Calculated properties

hydroxylated monoclinic HfO2(001), with 7.6 bridging OH per nm², S atom (bonded to H and C, and to Hf of the surface; accepting an H bond from O) of intact adsorbed EtSH, coverage 0.95 per nm²; r2SCAN on r2SCAN+rVV10 geometries; S Bader charge (ground state) -0.06 e; QTAIM charge of S in the presence of the core hole, including the hole's charge -0.08 e; ΔN_Bader of the adsorbate (core-hole state minus ground state, overestimates charge transfer) 0.17
quartz (silicon(IV) oxide) (P3221), zirconium substitutional on silicon neighboring a copper interstitial, charge +2, spin 1/2, about C1 symmetry, nucleus: O with 2 Si at 1.68 Å and 1 Cu at 1.92 Å, 1.92 Å from the atom with the most spin; HSE06 hybrid DFT; smallest-magnitude principal value of the ¹⁷O hyperfine tensor -20.8 MHz; ¹⁷O A-tensor eigenvalue of intermediate magnitude -20.9 MHz; largest-magnitude principal value of the ¹⁷O hyperfine tensor -46.8 MHz; A_iso^core(¹⁷O) 5.82 MHz
gaseous GeCl2(CO), name: carbonyldichlorogermanium; binary-encounter-Bethe (BEB) theory on G0W0 levels//ωB97X-D3(BJ) (remark: not checked against measurements); Maxwellian electron-impact ionization rate coefficient at Te = 2 eV 3.2e-16 m³/s; Maxwellian electron-impact ionization rate coefficient at Te = 3 eV 2.8e-15 m³/s; Maxwellian electron-impact ionization rate coefficient at Te = 5 eV 1.9e-14 m³/s; Maxwellian electron-impact ionization rate coefficient at Te = 10 eV 9.8e-14 m³/s
clean Mo(110) surface, C atom (bonded to H and 2 C, and to 3 Mo of the surface; one of 2 alike) of intact adsorbed Mo(C6H6)2, adsorbate coverage of 0.89 per nm²; r2SCAN+rVV10 (remark: partly dissociated, with a bond stretched by over 18%); bond distance R(C–H) 1.11 Å; shortest C–C bond length 1.48 Å; max. C-C bond distance 1.52 Å; shortest adsorbate–surface C–Mo distance 2.46 Å; maximum C–Mo bond distance to the substrate 2.52 Å; height along the surface normal, measured from the adsorbate-free slab's topmost heavy atom 1.9 Å
amorphous indium gallium oxide with an atomic In:Ga ratio of 1:2, In atom (bonded to 5 O; 2.50 Å from the defect) at interstitial H (charge -1; as a hydroxyl; nearest metals Ga at 2.3 Å, In at 2.5 Å, In at 2.5 Å, In at 2.8 Å and Ga at 3.1 Å); r2SCAN meta-GGA (remark: not checked against measurements; a learned potential made the glass; metals trap two of the electrons, and in HSE06 such forms are almost never as stable as charge +1; includes a lasting rearrangement of the glass; without the cell's charged background, about 0.2 eV higher per unit of positive charge; with the core hole its sign may differ); initial-state In 1s core-level shift (CLS) from the mean In binding energy in the defect-free film -0.31 eV; In 1s binding energy shift without final-state effects, relative to the same atom in the absence of the defect -0.19 eV
a-In–Ga–Zn–O with cation ratio In:Ga:Zn = 3:1:1, O atom (neighbours In at 2.09 Å (which has 4 O), In at 2.10 Å (5 O), Ga at 2.10 Å (5 O), In at 2.15 Å (6 O); 2.67 Å from the defect) at an O vacancy with one H 2.2 Å away (charge -1; as H on metal; the missing O was bonded to 4 In; the metals nearest to the vacant site are In at 1.8 Å, In at 2.0 Å, In at 2.4 Å, In at 2.6 Å and In at 3.7 Å); HSE06 on r2SCAN geometries (remark: such values missed their lab check; a learned potential made the glass; it may ionize in a larger cell; metals trap two of the electrons, and in HSE06 such forms are almost never as stable as charge +1); ¹⁷O quadrupolar coupling constant C_Q -1.67 MHz; η (EFG) 0.63
Ga2O3 in the amorphous phase, Ga atom (neighbours O at 1.86, 1.88, 1.99 and 2.02 Å; nearest metal Ga at 2.67 Å; 5.07 Å from the defect) with the most spin in its sphere at an O vacancy (charge +1; the missing O was bonded to 3 Ga; nearest metals Ga at 1.9 Å, Ga at 2.2 Å, Ga at 3.1 Å, Ga at 3.1 Å and Ga at 3.2 Å); r2SCAN meta-GGA (remark: a learned potential made the glass; this form is never the stable one in HSE06); local s spin magnetization inside the PAW sphere 0.051 electrons; p component of the local spin magnetization in the PAW sphere 0.062 electrons; d-orbital spin population in the atom's PAW sphere 0.019 electrons
CoCp(CO)2 adsorbed on Si(110), with one H on each top Si atom, adsorbed without dissociation, 0.80/nm²; r2SCAN+rVV10 (remark: not checked against measurements); adsorption energy E_ads (negative = exothermic) -0.42 eV
single Bi atom adsorbed on Al(111); RPBE (remark: the same calculation in r2SCAN+rVV10 missed its lab check on metal adatoms); ΔE_ads from the free atom (negative = exothermic) -2.521 eV
the reaction Al(CH3)3* → Al(CH3)2* + CH3* on Al-terminated RuAl(100) precovered with 1.2 (EtCp) per nm², 1.61 nm² cell; harmonic transition-state theory on optB88-vdW//rev-vdW-DF2 (remark: the same calculation in rev-vdW-DF2 missed its lab check on clean surfaces' barriers; the barrier may be too high, as the path starts above the reactants' lowest state; the saddle has no imaginary mode on a rigid slab; the layer rearranges into a higher form than its reference, and a lower one may exist; the search may have missed a lower arrangement of the layer; may be too fast, as any rise to the separated fragments isn't counted); log10(kf/s⁻¹) at 200 °C 7.9; log10(kf/s⁻¹) at 300 °C 8.7; log10(kf/s⁻¹) at 400 °C 9.3; log₁₀ of the reaction probability per gas-surface collision at 300 °C, without blocking by the layer 0.0
SiHCl2–Cl bond-breaking step SiHCl3* → SiHCl2* + Cl* on Si-terminated TaSi2(10-12) with 7.9 CH3O nm⁻² preadsorbed, periodic surface cell of 1.53 square nanometres; rev-vdW-DF2 (remark: this method missed its lab check on clean surfaces' barriers; the layer has a lower arrangement that the search missed; the surface itself rearranges; counts from the reactant's rearranged layer; the top may be too high, as its layer is in a higher form than the reactant's; the search may have missed a lower arrangement of the layer; may include a further rebuilding of the surface; the barrier may be too low, as DFT didn't follow the whole path); energy of the activated complex relative to the reactant in the gas phase 0.40 eV
cobalt metal (Fm-3m), kink in a densely packed, square-faceted step of type A on the (111) facet, kinked (9 7 13) surface without reconstruction, kink separation 6.1 Å, terraces of width 8.2 Å, 11-coordinate cobalt atom counting bonds up to 2.94 Å; GGA-PBEsol; outward displacement from the bulk position normal to the vicinal surface 0.05 Å; average relative bond-length change Δd/d_bulk -0.3 %; centroid of the occupied d-projected DOS with respect to EF -2.28 eV; local magnetic moment 1.66 μ_B
Cl* on Ru(0001) with 15.7 pre-adsorbed Zn* per nm², periodic surface cell of 1.02 square nanometres; r2SCAN+rVV10//rev-vdW-DF2 (remark: the same calculation in rev-vdW-DF2 missed its lab check on clean surfaces); E_ads (negative if bound) -3.51 eV; adsorption energy penalty vs. the clean surface (positive = weaker binding) 0.69 eV
AlClI3* dissociating to AlClI2* + I* on Al/Cu-terminated θ-CuAl2(101); harmonic transition-state theory on optB88-vdW//rev-vdW-DF2 (remark: the same calculation in rev-vdW-DF2 missed its lab check on barriers); log10(kf/s⁻¹) at 200 °C 8.9; log10(kf/s⁻¹) at 300 °C 9.5; log10(kf/s⁻¹) at 400 °C 9.9; log10 kb (s⁻¹ per site, unit coverages) at 300 °C 2.4
H-covered Ge(001)-2×1, reaction GeH3(g) + H* → GeH4(g) (abstraction by a radical) at a surface Ge atom, 2.56 nm² simulation cell; RPBE//r2SCAN+rVV10 (remark: not checked against measurements); adsorption energy prior to reaction, negative for binding 0.13 eV; energy of reaction between isolated reactants and isolated products -0.65 eV; reaction energy to the adsorbed product state, referenced to the separated reactants, before desorption -0.47 eV; energy required to desorb the gaseous product -0.18 eV
In2O3 in the amorphous phase, O atom (bonded to 3 In; 1.83 Å from the defect) at interstitial H (charge +1; as a hydroxyl; nearest metals In at 2.5 Å, In at 2.6 Å, In at 2.7 Å, In at 2.8 Å and In at 3.0 Å); r2SCAN meta-GGA (remark: such values missed their lab check; a learned potential made the glass); ¹⁷O quadrupolar coupling constant C_Q 3.69 MHz; η (EFG) 0.38